Calculated properties

| formula | symmetry | case | theory | remark | conduction-band effective mass [mₑ] |
|---|---|---|---|---|---|
| RbKAuP | No. 40 | - | HSE | - | 0.35 |
| Ag₂InGaF₆ | No. 12 | - | r2SCAN+SOC | - | 0.68 |
| YScAlN₃ | No. 156 | [0001] axis strained uniaxially by +2% | LAK | - | 0.34 |
| Ca₂SnGeTe₄ | No. 10 | - | GLLB-SC | - | 0.24 |
| Al₇PSb₆ | No. 119 | - | r²SCAN | - | 0.28 |
| YNbO₄ | No. 36 | - | r2SCAN+rVV10 | - | 1.47 |
| CsRbLi₄As₂ | No. 25 | - | GGA-PBEsol | - | 0.21 |
| Al₃BSbAs₃ | No. 38 | - | GGA-PBEsol | doubtful | 0.19 |
| InAl₄Sb₅ | No. 8 | - | r²SCAN | doubtful | 0.24 |
| Br₄ICl₃ | No. 44 | - | r2SCAN+D3(BJ) | - | 1.55 |
| Mg₃ZnGe₂O₈ | No. 166 | - | HLE16 | - | 0.38 |
| Sn2WMoS8 | P3m1 | - | HSE | doubtful: the gap is so narrow that the bands may be inverted | 0.59 |
| SrLuAuSTe2 | Cmcm | - | r²SCAN | doubtful | 0.61 |
| InGaAl₂Sb₄ | No. 25 | - | MS1 | - | 0.13 |
| Ga₃Al₃P₄As₂ | No. 25 | - | r²SCAN | doubtful | 0.35 |
| Y₂BiSbTe₆ | No. 6 | - | GLLB-SC | - | 0.56 |
| PbFe₂S₄ | No. 87 | - | GGA-PBEsol | doubtful: the gap is so narrow that the bands may be inverted | 1.52 |
| Zn₄TaNbN₆ | No. 5 | - | GGA-PBEsol | - | 0.70 |
| KICl₂ | No. 166 | - | HSE03 | - | 0.92 |
| Cu2CoCrO4 | C2/m | - | r²SCAN | doubtful | 1.02 |
| SnSiSSe₃ | No. 156 | - | SCAN | - | 0.37 |
| K₂ZrWO₆ | No. 225 | - | MS-B86bl | doubtful | 0.48 |
| Bi3GaSe6 | R3m | - | HSE06+D3(BJ) | - | 0.20 |
| Bi₂SO₆ | No. 15 | - | AK13 | - | 0.69 |
| Cd₂HgZn₃S₆ | No. 156 | - | vdW-DF-C09 | - | 0.12 |
| MgHgSn₂P₄ | No. 82 | - | LMBJ | - | 0.12 |
| CsBaCO3F | P-6m2 | - | vdW-DF2 | - | 0.54 |
| RbY2TlSe4 | P-6m2 | - | vdW-DF-C09 | - | 0.69 |
| AgCuAl₂Se₄ | No. 121 | - | r2SCAN+rVV10 | - | 0.15 |
| TiSnPtSe6 | Cm | - | HSE06+D3(BJ) | doubtful | 0.47 |
| Rb2SrMgSb2 | P-4m2 | - | optB88-vdW | - | 0.14 |
| BiSc₃In₂N₆ | No. 156 | - | HSEsol | - | 0.49 |